First-principles data

With DD-r2SCAN, we obtain for Ga on Si's site next to interstitial Cu in α-quartz SiO2 in P3221 (in its lowest form at each charge) (remark: not checked against measurements) a relaxation volume (charge +1, Fermi level at the valence band top) of 15.6 Å³ and a relaxation volume (charge +1, Fermi level at the conduction band bottom) of 36.3 Å³.
With HSE06-D3(BJ)//r2SCAN+rVV10, we obtain for the etch step (*N)3SiF + Cl(g) → (*N)2SiClF + *N• (Cl• breaking the Si-N back bond, from the Si side) on F/NH-terminated a-Si3N4 (4.3 F/nm², 4.3 NH/nm²) (r(Si–F) 1.58 Å, r(Si–N) 1.73, 1.77 and 1.80 Å in the initial state, scission of the 1.80 Å bond, 1.16 nm² cell) (remark: not checked against measurements; one patch of a glass that a learned potential made; one site of one small amorphous model; the surface is metastable, as it has a lower form; without the halogen atom's spin-orbit coupling) an adsorption energy before reaction (negative if bound) of -0.41 eV.